Computed values

r2SCAN+rVV10 gives the band of the wag of CH2 bonded to C and Si (mixed with the rock of CH3 bonded to C; one mode per cell) at the reacting site after the step O-H* + Si(nPr)(OMe)3 → O-Si(nPr)(OMe)2* + MeOH on OH-terminated α-cristobalite SiO2(101) with 4.9 single Si-OH groups per nm² (cell area 1.6 nm²) (remark: the product may have lower forms) a contrib. of named motion to band of 48 %.